Calculations on the reaction Si3H8(g) + H* → SiH3* + Si2H6(g) (exchange with a surface group; the molecule's Si atom gives one of its own H atoms to the leaving group, and takes the surface's) at a surface Si atom on H-covered Si(111) (1.15 nm² cell) with r²SCAN+rVV10 yield a ΔZPE‡ (transition state minus adsorbed state) of -0.05 eV, a difference in zero-point energy between the transition state and the separated reactants of -0.03 eV, a ΔE_ZPE of adsorption, prior to reaction of 0.02 eV and a ZPE contribution to the overall reaction energy, with reactants and products both at infinite separation of 0.00 eV. Calculations on the reaction SnH3* + H* → SnH2* + H2(g) (elimination from an adsorbed fragment; the group's H leaves with the other site's H) at neighbouring atoms of two dimers in one row (Ge-SnH3 and Ge-H) on otherwise H-covered Si(001)-2×1 (2.36 nm² cell) with r²SCAN+rVV10 yield a zero-point correction to the activation barrier of -0.09 eV. With r²SCAN+rVV10, we obtain for the etch step (*O)3SiF + PF5(g) → (*O)2SiF2 + *OPF4 (PF5 breaking the Si-O back bond) on (101) surface of α-cristobalite SiO2 with a single-silanol density of 4.9 nm⁻² (1.63 nm² cell) a ΔZPE‡ (relative to the adsorbed state) of 0.02 eV, a zero-point correction to the barrier measured from the separated reactants of 0.03 eV, a ΔZPE_ads (before reaction) of 0.01 eV and a change in zero-point energy from the separated reactants to the product of 0.03 eV.